First-principles data

HSE06 on r2SCAN geometries run on rhombohedral InGaZnO₄ (R3m) with Pb substituting for 11.1% of the Ga (1.4×10²¹ dopants per cm³), non-SOC calculation, crystal with distinct Ga and Zn layers, ordered array of charge-neutral dopants, undoped lattice constants from r2SCAN (remark: not checked against measurements) finished: mean energy of the minority-spin Pb s level in the conduction band (above the valence band edge) = 3.21 eV, bottom of the minority-spin Pb s level in the conduction band (above the valence band edge) = 3.05 eV, top of the minority-spin Pb s level in the conduction band (above the valence band edge) = 3.38 eV, filling of the minority-spin Pb s level in the conduction band = 0.0 %, share on Pb of the minority-spin Pb s level in the conduction band = 31 %